DFT results

Formula & Case & Theory & Remark & Quadrupole coupling C_Q of ¹⁷O [MHz] & Field-gradient asymmetry η \\
\hline
non-crystalline In-Zn oxide of metal composition In:Zn = 2:1 & O atom (bonded to 4 In; 3.63 Å from the defect) at an O vacancy holding two H (charge +2; as one H on metal and a hydroxyl; the missing O was bonded to 4 In; nearest metals In at 1.9 Å, In at 2.4 Å, In at 2.5 Å, In at 2.9 Å and Zn at 3.5 Å) & r2SCAN meta-GGA & such values missed their lab check; a learned potential made the glass & -2.35 & 0.51 \\